Calculated properties

Within PBEsol + defect scattering theory, ditantalum silicide (Ta2Si) in I4/mcm (remark: not checked against measurements; this defect holds the excess only below a site fraction of about 2e-07 at 400 °C; spin-orbit coupling would change it) is found to have a dilute-limit residual resistivity increase per at.% of excess Ta, off-stoichiometry accommodated by vacancies on the Si sublattice of 43.2 uOhm cm. tantalum disilicide (TaSi2) in P6_222 was studied in PBEsol + defect scattering theory (remark: not checked against measurements; this defect holds the excess only below a site fraction of about 5e-12 at 400 °C), where its dilute-limit residual resistivity increase per at.% of excess Ta, off-stoichiometry accommodated by vacancies on the Si sublattice equals 134 uOhm cm.